Calculated properties

Compound & Space group & Theory & T$_c$ (μ* = 0.10) [K] & T$_c$ (μ* = 0.16) [K] \\
\hline
Sc3SiSe2 & C2/c & r2SCAN & 0.00 & 0.00 \\
Zr$_6$ON$_2$ & Pnnm & r2SCAN & 6.5 & 2.9 \\
ZnTi$_2$N MAX phase & - & r2SCAN & 1.4 & 0.34 \\
Au$_2$Sr & Imma & PBEsol + spin-orbit coupling & 0.00 & 0.00 \\
Zr5CSb3 & P63/mcm & r2SCAN & 6.7 & 3.5 \\
CaGa4 & C2/m & r2SCAN & 0.23 & 0.00 \\
Ti4C3 & C2/m & r2SCAN & 0.56 & 0.00 \\
IrRuMg$_4$Ge$_2$ & P$\bar{6}$m2 & PBEsol + spin-orbit coupling & 2.4 & 0.91 \\